Calculated properties

At the PBEsol level, trigonal ordered Ga$_{0.5}$Al$_{0.5}$As in P3m1 shows an elastic-constant Debye temperature T$_{D}$ of 348.6 K.

At the PBEsol level, Y3LuB4 in Cm shows a density of states within about 0.4 eV of the Fermi energy of 0.637 states/eV per atom, a shear modulus (VRH average) of 51.94 GPa, a VRH Young's modulus of 125.6 GPa, a Γ-point frequency of the computational cell's topmost phonon branch of 966.3 cm^-1, an energy of mixing ΔE$_{mix}$ (reference states: YB and LuB, both in space group Cmcm) of 3.834 meV atom⁻¹ and a Poisson's ratio (Hill) of 0.209.

According to PBEsol+SOC, cubic MgYAu$_{4}$ in F-43m has a density of states within about 0.2 eV of the Fermi energy of 0.561 states/eV per atom.

At the r2SCAN level, rhombohedral CaIn$_{2}$PbBr$_{6}$ in R3 (ε_[0001] = -1.5%, uniaxial) shows an a-axis lattice constant of 8.066 Å, a unit-cell parameter c of 19.56 Å, a mass density of 4.324 g/cm³, a mean nearest-neighbour distance of 2.987 Å, a distance from lead to the closest atom in its first coordination shell of 3.014 Å and a first-shell Pb bond distance (max.) of 3.033 Å.

According to HISS+SOC, rhombohedral ordered PbS$_{0.25}$Te$_{0.75}$ in R-3m has a computed direct band gap of 0.267 eV.

At the HSE06 level, monoclinic BaPbBiTaO$_{6}$ in Cm (remark: doubtful: this method may have relaxed the cell to another structure than the given one) shows a computed direct band gap of 4.078 eV.

At the r2SCAN level, monoclinic Zn$_{5}$NiV$_{4}$O$_{16}$ in C2/m (remark: doubtful) shows a hole effective mass (harmonic mean over directions) of 5.059 m₀.

At the PBEsol level, LiSrBi in P4/nmm (remark: without LO-TO splitting) shows a highest Γ-point phonon frequency of 344 cm^-1.